Computed values

a-InGaZnO4, In atom (neighbours O at 2.02, 2.02, 2.10 and 2.21 Å; H at 2.12 Å; nearest metal Zn at 2.93 Å; 2.12 Å from the defect) at an O vacancy holding two H (charge +1; as two H on metals; the missing O was bonded to 2 In, 1 Ga and 1 Zn; nearest metals In at 2.1 Å, Zn at 2.2 Å, Ga at 2.3 Å, In at 2.7 Å and Zn at 3.1 Å) / LAK on r2SCAN geometries (remark: a learned potential made the glass; the structure isn't a minimum in HSE06; the isotropic part lacks core polarization; this form is never the stable one in HSE06) / isotropic hyperfine parameter a for In-115: -132 MHz / principal ¹¹⁵In hyperfine coupling constant of least magnitude: -117 MHz / principal value of A(¹¹⁵In) with the second-largest magnitude: -138 MHz / A_max(¹¹⁵In) (hyperfine principal value of largest magnitude): -141 MHz